According to HSE06, Si on C's site near the interface of SiO2 on 4H-SiC(1-100) (5.6 Å into the 4H-SiC from interface 1, at a site bonded to 4 Si) (remark: one site in one model; this method missed its lab check) has a (+1/0) charge transition level above the VBM of 4H-SiC of 0.42 eV, a +1/0 ionization level below the CBM of 4H-SiC of 2.72 eV, a +1/0 trap level above the valence band edge of amorphous SiO2 of 2.58 eV and an EC − Et (+1/0, a-SiO2) of 4.90 eV.